Calculated properties

r²SCAN ΔSCF on r²SCAN+rVV10 geometries run on bare monoclinic HfO2(-111), surface Hf atom (bonded to 6 O, and to O of the adsorbate; 1.3 Å below the adsorbate-free surface's top heavy atom; one of 2 alike) beside intact adsorbed hexafluoroacetylacetone (enol), coverage 0.76 per nm² (remark: its lab check passed, but had no case like this; its calibration, in a metal, may not carry over; at best metastable, as a reacted form is lower; less sure for a transition metal in a compound) finished: core-level Hf 4f7/2 binding energy (from the vacuum level of the adsorbate-free surface, calibrated to one measured line) = 21.51 eV
HSE06 ΔSCF on r²SCAN+rVV10 geometries run on hydroxylated α-cristobalite SiO2(101) (single silanols, 4.9 OH/nm²), Hf atom (in a molecule with no bond to the surface; bonded to O and 11 C) of intact adsorbed Hf(MeCp)2Me(OMe), θ = 0.61 nm⁻² (remark: its lab check passed, but had no case like this; its calibration, in a metal, may not carry over; less sure for a transition metal in a compound) finished: core-level Hf 4f7/2 binding energy (from the vacuum level of the adsorbate-free surface, calibrated to one measured line) = 21.03 eV